| crystal | symmetry | system | method | remark | result |
|---|---|---|---|---|---|
| amorphous Al2O3 surface bearing 7.2 OH groups per nm² | - | Mo(CO)6 adsorbed on a full inhibitor layer of ethanol (bound by EtOH + OH* → C2H5O* + H2O; 5.4 per nm²), 1.11 nm² cell, gas at 10 Pa | transition-state theory on r2SCAN+rVV10 | not checked against measurements; one patch of a glass that a learned potential made; the slab has a lower form; with estimated vibrations | common logarithm of the fraction of sites occupied by the intact molecule at equilibrium at 250 °C, disregarding reactions -7.7 |
| YSi | Cmcm | 0.2 at.% excess Y | RPBE + transition-state theory with r2SCAN vibrations | the same calculation in r2SCAN missed its lab check on diffusion in compounds; a lower path may exist | activation energy for net-transport (non-tracer) diffusion of Y along the c axis at 300 °C 2.27 eV; log₁₀ of the c-axis Y diffusivity for net mass transport (not the tracer diffusivity) in cm²/s at 100 °C -34.2; log₁₀ of the c-axis Y diffusivity for net mass transport (not the tracer diffusivity) in cm²/s at 300 °C -23.4; log₁₀ of the c-axis Y diffusivity for net mass transport (not the tracer diffusivity) in cm²/s at 400 °C -20.5 |
| Sb substituting for Ta in amorphous Ta36Si14N50 | - | mean over sites | DFT (r2SCAN) | not checked against measurements; a learned potential made the glass; the glass settled further at some sites; only 1 site gave a value | substitution energy relative to bulk Sb and bulk Ta 3.81 eV |
| gas-phase reaction B(NH2)(NMe2)2 → B(NMe2)2 + NH2 | - | - | PBE0-D3(BJ) | not checked against measurements | bond strength as the dissociation enthalpy at T = 298 K 499.0 kJ/mol; reaction entropy change at 298 K, 1 bar 172 J/(mol K) |